First-principles data

crystal  space group  functional  result
triclinic In2Zn3O6  P1  r2SCAN  ⟨q_Bader⟩(Zn) 1.30 e; ⟨q_Bader⟩(In) 1.92 e; ⟨q_Bader⟩(O) -1.29 e
orthorhombic La2NTe  Cccm  r²SCAN+rVV10  ⟨q_Bader⟩(La) 1.55 e; ⟨q_Bader⟩(N) -1.67 e; ⟨q_Bader⟩(Te) -1.31 e
HfAg9  C2/m  r2SCAN  ⟨q_Bader⟩(Hf) 1.65 e; ⟨q_Bader⟩(Ag) -0.18 e
Li3NbO4  I-43m  r2SCAN  ⟨q_Bader⟩(Li) 0.90 e; ⟨q_Bader⟩(Nb) 2.78 e; ⟨q_Bader⟩(O) -1.37 e
Mg4HfAu5  P4/mmm  r2SCAN  ⟨q_Bader⟩(Mg) 1.62 e; ⟨q_Bader⟩(Hf) 1.65 e; ⟨q_Bader⟩(Au) -1.62 e
Pd2IrS2  Ibam  r2SCAN  ⟨q_Bader⟩(Pd) 0.21 e; ⟨q_Bader⟩(Ir) 0.21 e; ⟨q_Bader⟩(S) -0.32 e
tetragonal Zn3La5  I4/mcm  r2SCAN  ⟨q_Bader⟩(La) 0.81 e; ⟨q_Bader⟩(Zn) -1.35 e
orthorhombic TiCs2S3  Cmcm  r²SCAN+rVV10  ⟨q_Bader⟩(Cs) 0.81 e; ⟨q_Bader⟩(Ti) 1.83 e; ⟨q_Bader⟩(S) -1.15 e
orthorhombic PtSr3Sb2  Pnma  r²SCAN+rVV10  ⟨q_Bader⟩(Sr) 1.37 e; ⟨q_Bader⟩(Pt) -1.31 e; ⟨q_Bader⟩(Sb) -1.40 e
hexagonal Hf2GeSb  P63/mmc  r2SCAN  ⟨q_Bader⟩(Hf) 1.58 e; ⟨q_Bader⟩(Ge) -1.81 e; ⟨q_Bader⟩(Sb) -1.35 e
KBaRhF6  F-43m  r2SCAN  ⟨q_Bader⟩(K) 0.90 e; ⟨q_Bader⟩(Ba) 1.75 e; ⟨q_Bader⟩(Rh) 1.58 e; ⟨q_Bader⟩(F) -0.71 e
monoclinic Al(OH)2Cl·2H2O  C2/c  r²SCAN+rVV10  ⟨q_Bader⟩(Al) 2.61 e; ⟨q_Bader⟩(O) -1.40 e; ⟨q_Bader⟩(H) 0.62 e; ⟨q_Bader⟩(Cl) -0.75 e